monoclinic TaNb2W8 [C2/m, #12]
functional: r2SCAN
calculated band gap: 0.0 eV